DFT results

Calculations on LiSrAlF6 (LiSAF) with r2SCAN yield a cohesion energy of 5.21 eV per atom.
With RPA, we obtain for Rh2TiSn in I4/mmm (on the r2SCAN structure) a cohesion energy of 5.61 eV per atom.
With r2SCAN+rVV10, we obtain for K2EuGeSe5 in P21/c a cohesion energy of 3.63 eV per atom.
Calculations on orthorhombic SiS2 (on the r2SCAN+rVV10 structure) with AFQMC yield a cohesion energy of 4.37 eV per atom. In experiments on it, the cohesive energy is 4.21 eV per atom (heats of formation).
With r2SCAN, we obtain for rock-salt ThC a cohesion energy of 7.19 eV per atom. As measured, it has a cohesive energy of 1435 kJ/mol (heats of formation).
Calculations on KY(TeO3)2 in Pnma with r2SCAN yield a cohesion energy of 4.69 eV per atom.
With r2SCAN, we obtain for CdCl2-type CoCl2 in R-3m a cohesion energy of 3.46 eV per atom. When it is measured, the cohesive energy is 3.47 eV per atom.
Calculations on Li2In2GeS6 in Cc with r2SCAN yield a cohesion energy of 3.62 eV per atom.
With r2SCAN, we obtain for Ba2V4Te3O18 in C2/c a cohesion energy of 5.25 eV per atom.
With r2SCAN+rVV10, we obtain for CuNb3O8 in P21/c a cohesion energy of 6.55 eV per atom.
With RPA, we obtain for celestine (SrSO4) (on the r2SCAN structure) a cohesion energy of 4.77 eV per atom.
Calculations on K3Mo10O30 in C2/m with r2SCAN+rVV10 yield a cohesion energy of 5.63 eV per atom.